Computed values

crystal; space group; case; method; remark; calculated band gap [eV]
CdHg2Se3; F222; -; HSE06; -; 0.00
C8H7BrO2; No. 2; (001) biaxial strain, ε = +2%; HSE06+D3(BJ); -; 3.46
C14H16Ag2N6O8; No. 2; 4 GPa; B3LYP; -; 4.14
orthorhombic strontium molybdenum trioxide; -; (001) biaxial strain, ε∥ = +1.6%, ε⊥ = 0; HSE03; -; 0.00
Sn3Cd3Se5Te; No. 99; lattice fixed to that of Sn3Ge3Se5Te; HSE06; -; 0.00
La2SbSe; Fd-3m; -1.2% biaxial strain in the (001) plane; HSE06; -; 0.00
Hf4TiVN4 (hafnium titanium vanadium nitride); No. 8; -; HSE06; -; 0.00
SrNiBr6 (strontium nickel bromide); No. 148; -; PBEsol; -; 0.39
NbMoSe4; Pmma; -; rVV10; -; 0.00
MnC18N5H16O4; No. 2; -; GW (G₀W₀@r2SCAN); -; 3.35
Al5NPAs3; No. 160; 1.5 GPa; HSE06; -; 0.62
Si2GeC3; No. 8; Cm atomic arrangement with 36% mixed pairs; GAM; -; 2.40
Mo2CrRuN4 (molybdenum chromium ruthenium nitride); No. 164; -; HSE06; -; 0.00
InGa4P3Sb2; No. 44; ε_[001] = +1.6%, uniaxial; PBEsol0; doubtful: the k-points may have missed a band edge, or a crossing of bands; 1.27
Ga2B5N6P; R3m; +2% biaxial strain in the (0001) plane, other dimensions held; PBEsol; -; 0.00
Gd6CoTe2; P-62m; -3% uniaxial strain along [0001], other dimensions held; HSE06; doubtful; 0.00